First-principles data

OH on Se's site in free-standing monolayer 1T-SnSe2 by r²SCAN+rVV10 (remark: a shallow level, mostly set by the cell's size; depends on the cell's size; such values missed their lab check) => (+1/0) charge transition level above the VBM 0.77 eV, (+1/0) charge transition level below the CBM 0.34 eV, ε(+1/0) vs. vacuum -5.57 eV
reaction TiCpCl3(g) + 4 SiH2I2(g) → TiSi2(s) + CpH(g) + 3/2 SiCl2(g) + 1/2 SiI2(g) + 7 HI(g) by rev-vdW-DF2 (remark: this method missed its lab check, putting depositions too far uphill) => reaction energy (electronic) 7.78 eV, reaction free energy ΔG(T = 200 °C, pi = 1 bar for each gas) 4.28 eV, reaction free energy ΔG(T = 300 °C, pi = 1 bar for each gas) 3.63 eV, reaction free energy ΔG(T = 400 °C, pi = 1 bar for each gas) 2.98 eV
peroxide defect formed by hole self-trapping (charge state +2) in amorphous In-Ga-Zn-O (In:Ga:Zn = 1:1:2), in a few-Å radius around an O site at the VB edge, original nearest neighbors Zn 1.82 Å, Zn 1.91 Å, In 2.14 Å by HISS (remark: a learned potential made the glass; not checked against measurements, and a related check on crystals missed; one site in one model) => (+2/0) charge transition level below the CBM 2.27 eV, (+2/0) charge transition level above the VBM 1.07 eV
N2O adsorbed on W(110) by r²SCAN+rVV10//rev-vdW-DF2 (remark: the same calculation in rev-vdW-DF2 missed its lab check on binding energies; some starts fell apart, so it may be short-lived) => harmonic Gibbs free energy of adsorption at 10 Pa and 200 °C 0.31 eV, harmonic Gibbs free energy of adsorption at 10 Pa and 300 °C 0.53 eV, harmonic Gibbs free energy of adsorption at 10 Pa and 400 °C 0.74 eV
a free-standing (001) film of 2 cation layers cut from polar orthorhombic (Pca21) ZrO2, polar axis c, bare, faces named by its polarization as cut by HSE06 on r²SCAN+rVV10 geometries (remark: not checked against measurements) => bulk energy difference ΔE, parent phase minus monoclinic (P21/c) phase 62.7 meV per cation
gas-phase dissociative ionization e⁻ + AlH2(NEt2) → AlH2 + NEt2⁺ (rearranged) + 2 e⁻ by CCSD(T)//ωB97X-D3(BJ) (remark: not checked against measurements) => thermochemical reaction threshold ΔE(0 K) 9.20 eV
MoCl5 adsorption complex on OH-covered amorphous HfO2, with 6.7 OH groups/nm², not dissociated, surface concentration 0.84E14 cm-2 by ωB97M-V//r²SCAN+rVV10 (remark: not checked against measurements; one small patch, and a learned potential made the glass; a bond of the surface opens) => Ead (negative values indicate attraction to the surface) -3.00 eV
PdAl2 (space group Fm-3m), averaged over orientations, single crystal with fully diffuse surfaces by r²SCAN + a Boltzmann size-effect model (remark: not checked against measurements; its bulk resistivity comes from a calculation that missed its lab check) => thin-film resistivity at 295 K and 5 nm thickness 13.6 uOhm cm, thin-film resistivity at 295 K and 10 nm thickness 10.0 uOhm cm, thin-film resistivity at 295 K and 20 nm thickness 8.12 uOhm cm, thin-film resistivity at 295 K and 50 nm thickness 6.95 uOhm cm
breakup of surface-bound CH2OH into an adsorbed HCHO fragment and one hydrogen adatom on the scandium/silicon-terminated (010) face of ScSi (c the shortest axis, b the longest) by harmonic transition-state theory on rev-vdW-DF2 (remark: this method missed its lab check on barriers) => log10 of the forward rate constant in s⁻¹ at 200 °C 7.1, log10 of the forward rate constant in s⁻¹ at 300 °C 8.0, log10 of the forward rate constant in s⁻¹ at 400 °C 8.6, common logarithm of the rate constant of the back reaction in s⁻¹ per site, at 300 °C and unit coverages 0.4
face-centered cubic Ir by RPBE => relative change in optimized cell volume vs. vdW-DF2-B86R (rev-vdW-DF2) 2.1 %
gas-phase dissociative electron attachment e⁻ + SnMe3(OAc) → SnMe3 + OAc⁻ by B2GP-PLYP-D3(BJ)//ωB97X-D3(BJ) (remark: not checked against measurements) => thermochemical reaction threshold ΔE(0 K) 0.99 eV
rutile TiO2 codoped with 1 Mg_Ti and 2 Sb_Ti per 8 f.u., minimum-energy arrangement among those tried, cell and ions relaxed to zero stress, Imm2, a ≤ b along the undistorted rutile axes by PBEsol (remark: the same calculation in PBEsol on the r2SCAN+rVV10 structure missed its lab check; its symmetry isn't settled) => electronic contribution to the permittivity along a 5.67, high-frequency dielectric constant along b 5.67, ε^∞_cc 6.35